{"compound": "gallium orthovanadate (GaVO₄)", "space_group": "P2₁/c, monoclinic", "method": "r2SCAN meta-GGA", "magnetic moment per atom [μ_B/atom]": 0.0}
{"compound": "Ag1 Be2 In1 Te4", "space_group": "I4̄2m, tetragonal", "method": "HSE06 hybrid DFT", "magnetic moment per atom [μ_B/atom]": 0.0}
{"compound": "Li2 S2 Sc1 Se2 Y1", "space_group": "R3̄m, rhombohedral", "method": "r2SCAN meta-GGA", "magnetic moment per atom [μ_B/atom]": 0.0}
{"compound": "Hf3 Nd1 S6", "space_group": "Cmcm, orthorhombic", "method": "r²SCAN+rVV10", "remark": "4f moments left out", "magnetic moment per atom [μ_B/atom]": 0.0}
{"compound": "lithium metathiogermanate (Li₂GeS₃)", "space_group": "P6₁, hexagonal", "method": "r2SCAN meta-GGA", "magnetic moment per atom [μ_B/atom]": 0.0}
{"compound": "Ca1 Hg1 Si1", "space_group": "F4̄3m, cubic", "method": "r2SCAN meta-GGA", "magnetic moment per atom [μ_B/atom]": 0.0}
{"compound": "Al1 N1 O2 Si1", "space_group": "Pca2₁, orthorhombic", "method": "r2SCAN meta-GGA", "magnetic moment per atom [μ_B/atom]": 0.0}
{"compound": "ordered Cs₀.₅Na₀.₅GaSb₃.₅As₀.₅", "space_group": "Pmn2₁, orthorhombic", "method": "r²SCAN+rVV10", "magnetic moment per atom [μ_B/atom]": 0.0}
{"compound": "Ir1 Rh1 Se3", "space_group": "P2₁/c, monoclinic", "method": "r²SCAN+rVV10", "magnetic moment per atom [μ_B/atom]": 0.0}
{"compound": "Rh2 Te1", "space_group": "I4/mmm, tetragonal", "method": "r2SCAN meta-GGA", "magnetic moment per atom [μ_B/atom]": 0.0}
{"compound": "lanthanum pyrosilicate (La₂Si₂O₇)", "space_group": "C2/m, monoclinic", "method": "r2SCAN meta-GGA", "magnetic moment per atom [μ_B/atom]": 0.0}
{"compound": "Cu2 Gd2 La2 O10 Ti1", "space_group": "P2₁/c, monoclinic", "method": "r²SCAN+U", "magnetic moment per atom [μ_B/atom]": 0.0}
{"compound": "Ag2MgGeTe4", "space_group": "Pc", "method": "r²SCAN+rVV10", "magnetic moment per atom [μ_B/atom]": 0.0}
{"compound": "Bi1 In1 S2", "space_group": "C2/m, monoclinic", "method": "r²SCAN+rVV10", "magnetic moment per atom [μ_B/atom]": 0.0}
{"compound": "Ge3 La1 O13 Sr1 Y3", "space_group": "P6₃, hexagonal", "method": "r2SCAN meta-GGA", "magnetic moment per atom [μ_B/atom]": 0.0}
{"compound": "B4 La1 W1", "space_group": "Pbam, orthorhombic", "method": "DFT (PBEsol)", "magnetic moment per atom [μ_B/atom]": 0.0}
{"compound": "Fe3O5", "space_group": "C2/c", "method": "r²SCAN+U", "magnetic moment per atom [μ_B/atom]": 0.5}
{"compound": "Be1 Ir3 Mo1 Si2", "space_group": "Pnma, orthorhombic", "method": "DFT (PBEsol)", "magnetic moment per atom [μ_B/atom]": 0.0}
{"compound": "Cu3 Fe3 Zn2", "space_group": "P4/mmm, tetragonal", "method": "r2SCAN meta-GGA", "magnetic moment per atom [μ_B/atom]": 1.1}
{"compound": "B10 Be1 C4", "space_group": "C2, monoclinic", "method": "r²SCAN+rVV10", "magnetic moment per atom [μ_B/atom]": 0.0}
{"compound": "Cu2 Ta1 Te4 Tl1", "space_group": "C2, monoclinic", "method": "r²SCAN+rVV10", "magnetic moment per atom [μ_B/atom]": 0.0}
{"compound": "F2 O3 Ti2", "space_group": "C2, monoclinic", "method": "r2SCAN meta-GGA", "magnetic moment per atom [μ_B/atom]": 0.0}
{"compound": "B1 P1 Se4", "space_group": "I222, orthorhombic", "method": "r²SCAN+rVV10", "magnetic moment per atom [μ_B/atom]": 0.0}
{"compound": "ordered In₀.₂Al₀.₈N", "space_group": "P2₁, monoclinic", "method": "HSE06 hybrid DFT", "magnetic moment per atom [μ_B/atom]": 0.0}
{"compound": "Hg5Te4Se", "space_group": "R3m", "method": "r²SCAN+rVV10", "magnetic moment per atom [μ_B/atom]": 0.0}
{"compound": "Na2AuAs", "space_group": "Cmcm", "method": "r²SCAN+rVV10", "magnetic moment per atom [μ_B/atom]": 0.0}
{"compound": "Ba1 O12 W6", "space_group": "R3̄, rhombohedral", "method": "r2SCAN meta-GGA", "magnetic moment per atom [μ_B/atom]": 0.0}
{"compound": "Hg3FeO6", "space_group": "P-1", "method": "r2SCAN meta-GGA", "magnetic moment per atom [μ_B/atom]": 0.0}
{"compound": "orthorhombic perovskite potassium metaniobate", "method": "r²SCAN+rVV10", "magnetic moment per atom [μ_B/atom]": 0.0}
{"compound": "S17 Te1 Zr6", "space_group": "Pm, monoclinic", "method": "r²SCAN+rVV10", "magnetic moment per atom [μ_B/atom]": 0.0}
{"compound": "ordered Mg₀.₅Zn₀.₅Al₂S₄", "space_group": "F4̄3m, cubic", "method": "r2SCAN meta-GGA", "magnetic moment per atom [μ_B/atom]": 0.0}
{"compound": "F2 O1 Pb2", "space_group": "P4₂/nmc, tetragonal", "method": "HSE06 hybrid DFT", "magnetic moment per atom [μ_B/atom]": 0.0}